## Zr<sub>2</sub>Hf<sub>2</sub>SO<sub>5</sub> (space group P1, triclinic)
MACE-MPA-0 (machine-learned potential) results
remark: doubtful: the cell and its end members may not have kept one structure
excess enthalpy over a mechanical mixture of C2/m HfZrS<sub>3</sub> and C2/m HfZrO<sub>3</sub>: -44.89 meV/atom